Task: estimate the r²SCAN+U, quasi-harmonic to first order result for BaNd₂NiO₅ (No. 71).
Answer: mean linear thermal expansivity α (r2SCAN+U, T = 300 K) 13.0 ppm/°C, r²SCAN+U average coefficient of linear thermal expansion between 300 and 1000 K 14.05 ppm/°C, Grüneisen γ (r²SCAN+U, 300 K) 2.12 and isochoric thermal pressure coefficient γV at 300 K from r2SCAN with a Hubbard U correction 5.02 MPa/K

Task: estimate the r²SCAN+U result for a (100)-oriented surface of CuV₂O₆ (copper(II) metavanadate) (No. 2).
Answer: surface formation energy 0.5 J m⁻²

Q: What does Meep, on r²SCAN+U with the gap of HSE06 give for Ba₄Y₂Fe₂O₁₁ (No. 26)?
A: The extinction ratio of the wire grid at 248 nm is 16.1 dB and the WGP transmittance at 248 nm is 56 %.

Q: What does Meep, on r²SCAN give for NiRh₃O₆ (No. 10)?
A: The extinction ratio of the wire grid at 365 nm is 25.3 dB and the WGP transmittance at 365 nm is 66 %.